With hybrid DFT (HSE06), we obtain for a Ti vacancy (VTi) in tetragonal STO (charge -1, spin 1/2, about C1 symmetry, nucleus: Sr with 12 O at 2.49 to 2.90 Å, 2.49 Å from the atom with the most spin) (remark: this charge is never the stable one; the state is in doubt; some of the distortion may be the host's own; the isotropic part lacks core polarization) a ⁸⁷Sr Fermi contact constant a of 0.45 MHz and a b(⁸⁷Sr) (hyperfine convention A∥ = a + 2b) of -0.33 MHz.